DFT results

a-InGaZnO4 obtained at a quenching rate of 3 K ps⁻¹, Ga atom (bonded to 4 O at 1.85 to 1.95 Å), defect-free, melt-quenched sample 7 by r2SCAN (remark: such values missed their lab check; a learned potential made the glass) => C_Q(⁷¹Ga) -13.1 MHz, EFG tensor asymmetry 0.82
TiSi2 (space group Fddd), (110) surface, C54 structure, axes b < a < c, 16.5 Å slab, relaxed in the 1×1 cell, cut between atomic planes 0.72 Å apart, with Si outermost on both sides, for the outermost Si atom by r2SCAN (remark: r2SCAN probably overstates the clean faces' magnetism) => outward displacement from the ideal bulk position 0.07 Å, in-plane displacement from the bulk position 1.95 Å, Bader charge -0.56 e, nearest-neighbor Si-Si distance 2.375 Å
Ge_Ga at the 180° (10-10) domain wall in wurtzite GaN, zigzag inversion domain wall IDB*, defect charge +1, one defect in every 99 Å² of wall plane, wall held planar throughout its motion by HSE06 on r2SCAN+rVV10 geometries (remark: not checked against measurements; uncorrected for its images' field, which can attract the wall) => energy barrier for the domain wall to step through the defect in the easier direction 3.567 eV, migration barrier for the domain-wall step through the defect, harder direction 3.708 eV, overall barrier to wall passage through the defect, lower-barrier direction 3.603 eV, overall barrier to wall passage through the defect, higher-barrier direction 3.708 eV
cassiterite (tin dioxide), substitutional Ca impurity at the Sn site, defect charge -2, conc. 1E20 cm-3, w/o free-carrier scattering, directional avg. by r2SCAN + T-matrix and Boltzmann transport (remark: this method missed its lab check on dopants that give free carriers; the defect's scattering is probably a little low) => phonon thermal conductivity at room temperature with mean free paths limited to 20 nm by boundary scattering 10.3 W/(m K), phonon thermal conductivity at room temperature with mean free paths limited to 100 nm by boundary scattering 18.8 W/(m K), phonon thermal conductivity at room temperature with mean free paths limited to 1000 nm by boundary scattering 29.5 W/(m K)
Ru(0001), with a quarter layer of O in hcp hollows (2×2), C atom (bonded to 2 H, N and C) of intact adsorbed BuNH2, coverage 0.99 per nm² by r2SCAN+rVV10 => smallest bonded C–H distance 1.09 Å, largest bond length d(C–H) 1.10 Å, C–N bond length 1.49 Å, C-C bond distance 1.51 Å, height h above the top non-H atom of the adsorbate-free slab 2.0 Å
OH-terminated amorphous SiO2 (4.1 OH nm⁻²), reaction O-[C3H9Si]* + Ir(acac)3 → O-Ir(acac)2* + [C3H9Si]acac (Ir(acac)3 = tris(acetylacetonato)iridium) at a full inhibitor layer of (dimethylamino)trimethylsilane (bound by SiMe3(NMe2) + H* → SiC3H9* + C2H7N; 2.8 per nm²), less one molecule per cell,, supercell area 1.45 nm², p_gas = 10 Pa by transition-state theory on r2SCAN+rVV10 (remark: not checked against measurements; a higher saddle may lie on the way; one patch of a glass that a learned potential made; the slab has a lower form; with estimated vibrations) => log10 of net reaction events per site per second at 150 °C, disregarding competing reactions -34.4, log10 of net reaction events per site per second at 250 °C, disregarding competing reactions -28.7, log10 of net reaction events per site per second at 350 °C, disregarding competing reactions -24.8
beta-Si3N4 (space group P63/m), Sb on N's site, on the N site with 3 Si neighbours at a mean 1.74 Å, net spin 0 μB at charge 0 and 1 μB at charge -1 by HISS (remark: it has rearranged away from the named sites; one charge is never the lowest (negative U); such values missed their lab check) => photoluminescence linewidth at 0 K for recombination of a valence-band hole with the defect in charge state -1 0.75 eV
monoclinic HfO2 (space group P21/c), Nb on Hf's site next to a vacancy of O, on the O site with 3 Hf neighbours at a mean 2.08 Å, net spin 0 μB at charge +3 and 1 μB at charge +2 by r2SCAN (remark: the pair isn't bound at some charges; the host also self-traps holes; such barriers missed their lab check, and real ones can be far lower) => classical hole capture barrier at charge +2 from the configuration coordinate diagram 0.43 eV, Marcus barrier for valence-band hole capture by the +2 charge state 0.36 eV
solid Rh(C5H6ClO2)3 (C5H6ClO2 has SMILES CC(=O)C(Cl)=C(C)[O-]), molecular solid, C2/c, 2 f.u. per primitive cell, assumed isostructural with the iron analogue by rev-vdW-DF2 (remark: this method missed its lab check on differences between like compounds; this functional's sublimation energies depend on the pseudopotentials) => static-lattice sublimation energy 146.6 kJ/mol, heat of sublimation at 298 K (approximated as static energy − 2RT) 141.6 kJ/mol, negative of the intermolecular contribution to the lattice energy (−U_inter) 157.3 kJ/mol, ΔE_intra (crystal conformation → relaxed gas-phase conformation) -10.7 kJ/mol
Ge–H bond oxidation in Ge(GeH3)(OH)2-H (Ge cluster model) by aqueous HO2⁻, alternative to the lowest reaction path found, via single-step oxidation, 3 extra explicit waters, c(etchant) = 1 mol/L by ωB97M-V/C-PCM//B3LYP-D4 (remark: this method missed its lab check; probably too high, as this functional overestimates saddles with a long O-O bond; ωB97M-V's barriers for Ge and SiGe are far above those from measured etch rates) => activation free energy at 25 °C (largest rise from the reactants or any earlier minimum) 124.8 kJ/mol
the reaction Al(C2H5)3* → Al(C2H5)2* + C2H5* on Al/Co-terminated CoAl(110) by harmonic transition-state theory on r2SCAN+rVV10//rev-vdW-DF2 (remark: the same calculation in rev-vdW-DF2 missed its lab check on barriers; no saddle, as the path falls straight to the products; the slab's lower magnetic state isn't used) => log10 of the forward rate coefficient in s⁻¹ at 200 °C 13.0, log10 of the forward rate coefficient in s⁻¹ at 300 °C 13.1, log10 of the forward rate coefficient in s⁻¹ at 400 °C 13.1, log10 of the reverse rate constant in s⁻¹ at 300 °C, per site at unit coverages 5.7, log10 of the reactive sticking probability at 300 °C 0.0
the reaction Mo(OH)Cl4* → MoCl4* + OH* on Mo/N-terminated β-Mo2N(001) by harmonic transition-state theory on RPBE//rev-vdW-DF2 => log10 of the forward rate coefficient in s⁻¹ at 200 °C 3.3, log10 of the forward rate coefficient in s⁻¹ at 300 °C 5.0, log10 of the forward rate coefficient in s⁻¹ at 400 °C 6.2, log10 of the reverse rate constant in s⁻¹ at 300 °C, per site at unit coverages 3.5
an O vacancy near the interface of amorphous Al2O3 on amorphous InGaZn4O7, 1.4 Å into the amorphous InGaZn4O7 from interface 2, at a site bonded to 2 In + 2 Zn by HISS (remark: one site in one model; a metastable level in HSE06; the glass itself may hold the carrier; not converged with the cell's size; a lower structure may be missing; the same calculation in HSE06 missed its lab check) => thermodynamic transition level ε(+2/+1) relative to the valence band maximum of amorphous InGaZn4O7 3.34 eV
an extra F atom in amorphous Ta4N5, in one cell, at the highest saddle of the easiest endless path, with nearby atoms Ta 2.01, Ta 2.09, N 2.18, Ta 2.31 Å away, without zero-point energy by PBEsol on rescaled r2SCAN geometries (remark: not checked against measurements; a most stable site has a host atom moved to another place, and a lower one may have been missed; an unconverged hop may be higher; for H in metallic glasses such barriers are mostly above the measured ones; a learned potential made the glass) => activation energy for diffusion 2.64 eV
pristine tungsten (100) surface, one impact of a neutral 8 eV He atom, incidence along the surface normal, impact parameter 0.70 Å with respect to first-layer W and 1.57 Å with respect to W at 1.5 Å depth, surface temperature 0 K, depth counted downward from the top host atom by r2SCAN molecular dynamics (remark: one trajectory, not a mean) => slab KE at t = 19.9 fs 0.34 eV, slab KE at t = 23.6 fs 0.34 eV, slab KE at t = 30.6 fs 0.32 eV, slab KE at t = 37.5 fs 0.27 eV, slab KE at t = 44.3 fs 0.21 eV, slab KE at t = 51.1 fs 0.17 eV
ferroelectric t-BaTiO3(001) (P4mm) between (001)-oriented platinum plates with no voltage across them, 17 cation planes thick, ending in TiO2, at -3% biaxial strain, fcc Pt strained to fit the film, abrupt single-domain model, planes counted from the interface that the polarization points away from by r2SCAN+rVV10 (remark: not checked against measurements) => out-of-plane polar offset Δz(cation–anion) at cation plane 1 0.12 Å, out-of-plane polar offset Δz(cation–anion) at cation plane 2 0.23 Å, out-of-plane polar offset Δz(cation–anion) at cation plane 3 0.22 Å, out-of-plane polar offset Δz(cation–anion) at cation plane 4 0.22 Å, out-of-plane polar offset Δz(cation–anion) at cation plane 5 0.22 Å, out-of-plane polar offset Δz(cation–anion) at cation plane 6 0.22 Å
Si(100)-p(2×2) (clean, buckled dimers), surface Si atom (bonded to 3 Si, and to O of the adsorbate; 0.5 Å below the adsorbate-free surface's top heavy atom) beside intact adsorbed Mo(CO)6, areal coverage of 0.85 per square nanometer by HSE06 ΔSCF on r2SCAN+rVV10 geometries (remark: its lab check passed, but had no case like this; at best metastable, as a reacted form is lower) => Si 2p3/2 core ionization energy (relative to the vacuum level of the surface with no adsorbate, calibrated using one experimental peak) 104.99 eV, Si 2p3/2 relative binding energy (substrate line set to zero) 0.69 eV
orthorhombic Hf0.5Zr0.5O2(100) on amorphous SiO2, O atom (bonded to 2 Hf at 2.02 to 2.37 Å and 1 Zr at 2.05 Å; 4.2 Å from the defect's centre; 2.9 Å into the orthorhombic Hf0.5Zr0.5O2 from the interface) at interstitial H (charge -1; 4.1 Å into the orthorhombic Hf0.5Zr0.5O2 from the interface) in a stack by PBEsol ΔSCF on HSE06 geometries (remark: atoms' shifts narrowly missed their lab check; one small model of the interface; the alloy is an ordered stand-in) => O 1s core-level shift relative to the same atom in the defect-free structure -0.04 eV, O 1s core-level shift in the initial-state approximation, with respect to the same atom in the absence of the defect -0.10 eV, core-hole screening contribution to the O 1s shift with respect to the same atom in the absence of the defect 0.06 eV
reaction Cu(acac)2* → Cu(acac)* + acac* on Al-terminated θ-CuAl2(001) precovered with 2.7 C2H5 per nm², 1.83 nm² cell, acac: acetylacetonate by rev-vdW-DF2 (remark: this method missed its lab check on clean surfaces' barriers; the saddle has no imaginary mode on a rigid slab; the surface itself rearranges) => transition-state energy relative to the gas-phase reactant -4.12 eV
In-Ga-Zn oxide (amorphous, 1:1:4 metal atomic ratio), O atom (bonded to 1 In and 2 Zn; 3.69 Å from the defect) at interstitial H (charge -1; as a hydroxyl; nearest metals Zn at 2.4 Å, Zn at 2.4 Å, Ga at 3.1 Å, In at 3.4 Å and Ga at 3.4 Å) by HSE06 on r2SCAN geometries (remark: such values missed their lab check; a learned potential made the glass; metals trap two of the electrons, and in HSE06 such forms are almost never as stable as charge +1) => oxygen-17 quadrupolar coupling C_Q 4.97 MHz
interstitial O2 molecule in a-GaZnO with Ga:Zn = 1:2, charge -2, as a peroxide ion, with O bonded to Zn at 1.97 Å, Zn at 2.00 Å, and O bonded to Ga at 1.98 Å, Zn at 1.98 Å by r2SCAN (remark: a learned potential made the glass) => O–O bond distance 1.468 Å, harmonic wavenumber of the highest localised defect vibration (host immobilised) 891 cm⁻¹, average partial charge of that oxygen from Bader analysis -0.71 e
nickel monosilicide (NiSi) (space group Pnma, no. 62), free-standing 3.07 nm thick (100) film, 48-atomic-layer slab, both surfaces Si-terminated, unrelaxed spacing of 0.87 Å to the subsurface Ni layer, T = 300 K, transport along [010] by r2SCAN (remark: not checked against measurements) => G_ball/W (ΔEF = -0.2 eV) 20.3 G₀/nm, G_ball/W (ΔEF = -0.1 eV) 20.3 G₀/nm, G_ball/W (ΔEF = +0.1 eV) 20.3 G₀/nm, G_ball/W (ΔEF = +0.2 eV) 18.8 G₀/nm
hexafluoroacetylacetone (enol) adsorbed on Mo(110), with half a layer of O in threefold hollows (2×1), undissociated, 0.89 molecules/nm² by r2SCAN+rVV10 (remark: at best metastable, as a reacted form is lower in r2SCAN+rVV10) => net atoms-in-molecules (Bader) charge on the adsorbate -1.11 e, adsorption-induced work function change -0.11 eV
substrate-free ZrO2 film with a thickness of 8 cation layers, cut parallel to the (011) plane of the polar Pca21 crystal, polar axis ∥ c, biaxial strain ε = -3%, 1 × (OH⁻ on the +P face, H⁺ on the −P face) added per 36 Å² surface cell by HSE06 on r2SCAN+rVV10 geometries (remark: not checked against measurements; it may have no barrier to the lower form; sensitive to the arrangement of H; only metastable; the k-mesh can miss a band edge) => electron affinity from the bulk CBM at the positive polar surface 2.51 eV, electron affinity of the P− face measured from the bulk EC 1.27 eV
bare Cu(111), band of the up-and-down vibration of H bonded to three Cu (one mode per cell) at the reacting site after the step aniline → NHPh* + H* (aniline dissociates at a bond to H), 0.9 nm² cell by r2SCAN+rVV10 (remark: not checked against measurements; the product may have lower forms) => absolute IR intensity A per cell (E-field perpendicular to the surface) 0.8 km/mol
zinc-blende GeSi (space group F-43m), P on Ge's site by DD-RSH-CAM (remark: a further charge may be stable; this method missed its lab check) => highest stable defect charge state 1 e, lowest stable net charge 0.00 e
amorphous GaZnO_x (Ga/Zn = 1/5), O atom (bonded to 1 Ga and 3 Zn; 3.43 Å from the defect) at interstitial H (charge +1; as a hydroxyl; nearest metals Ga at 2.3 Å, Zn at 2.6 Å, Ga at 2.7 Å, Zn at 2.9 Å and Zn at 3.1 Å) by HSE06 on r2SCAN geometries (remark: such values missed their lab check; a learned potential made the glass) => oxygen-17 quadrupolar coupling C_Q -2.63 MHz
In-Ga-Zn oxide (amorphous, 2:1:1 metal atomic ratio), Zn atom (bonded to 4 O; 3.46 Å from the defect) at an O vacancy holding two H (charge 0; as two H on metals; the missing O was bonded to 1 In, 1 Ga and 2 Zn; nearest metals In at 1.9 Å, Ga at 2.0 Å, Zn at 2.1 Å, Zn at 2.2 Å and Zn at 3.6 Å) by LAK on r2SCAN geometries (remark: such values missed their lab check; a learned potential made the glass) => ⁶⁷Zn C_Q 24.5 MHz
Be/Si co-substituted wurtzite AlN with cation-site fractions of 12.5% Be and 12.5% Si, σ = 0, Al36Be6Si6N48 SQS (one configuration), homogeneous P reversal, wurtzite → h-BN-like → inverted wurtzite by r2SCAN+rVV10 => average anion displacement during polarization switching, measured against the cations 1.162 Å, path-averaged Z* per anion -2.98 e
4H-silicon carbide (space group P63mc, no. 186), substitutional B impurity at the C site, 4H polytype, charge 0, spin 1/2, on the quasi-cubic site of C, about C1 symmetry, nucleus: B with 4 Si at 1.92 to 1.99 Å, part of the defect and with the most spin by DD-PBE0 on HSE06 geometries => a_iso(¹¹B) 7.54 MHz, A_dip(¹¹B) (A∥ = A_iso + 2A_dip) 21.5 MHz, boron-11 quadrupole coupling constant (QCC) 1.87 MHz, Voronoi spin population of the atom 0.300 electrons
the reaction Ir(CH2CHCH2)2* + H* → Ir(CH2CHCH2)* + CH3CHCH2* on Ir(211) by harmonic transition-state theory on optB88-vdW//rev-vdW-DF2 (remark: the same calculation in rev-vdW-DF2 missed its lab check on barriers) => log10 of the forward rate constant in site⁻¹ s⁻¹ at 200 °C and unit coverages 0.1, log10 of the forward rate constant in site⁻¹ s⁻¹ at 300 °C and unit coverages 2.3, log10 of the forward rate constant in site⁻¹ s⁻¹ at 400 °C and unit coverages 3.9, log10 of the reverse rate constant in s⁻¹ at 300 °C, per site at unit coverages 3.0
*Ta(CH3)3Cl2 + *AlH2 → *Ta(CH3)3Cl + *AlH2Cl on Al-terminated Al3Ta(110) by RPBE//rev-vdW-DF2 (remark: an adsorbed state has a lower form, perhaps behind a barrier; the path may rise further; only an estimate, as no saddle converged) => Ea relative to separately adsorbed reactants 0.38 eV